Simulation summary

Crystal, Symmetry, Case, Theory, Result
YSc2In2N5, Immm, "+2% biaxial strain in the (100) plane, other dimensions held", DFT-PBEsol, electron effective mass m* 0.40 m₀
Pd4Ni2Ge3, Amm2, -, DFT-PBEsol, cell volume per atom 13.8 Å³/atom